Simulation summary

Formula & Space group & Case & Theory & Remark & Mean atomic volume [Å^3/atom] \\
\hline
ordered Mg$_{0.5}$Zn$_{0.5}$SnSb$_{2}$ & I-4 & - & DFT-LDA & - & 31.7 \\
PtTiNb2S8 & P3m1 & at 3 GPa & r2SCAN+D3(BJ) & - & 18.1 \\
Cs2La2TeSe3 & P3m1 & - & B3LYP & - & 39.9 \\
Cd$_{4}$MgHgSe$_{4}$Te$_{2}$ & Pmm2 & - & DFT (PBEsol) & - & 29.9 \\
Hf2TaTe6 & C2/m & - & r2SCAN+D3(BJ) & - & 30.0 \\
Sc$_{2}$MnCuSi$_{4}$ & Amm2 & (001) biaxial strain, ε = +1.2% & CHGNet 0.3.0 (machine-learned potential) & - & 14.9 \\
Hf4C3O & R-3m & - & HSE06 hybrid DFT & - & 12.4 \\
HfZrV2C2N2 & C2/m & - & DFT (PBEsol) & doubtful & 10.4 \\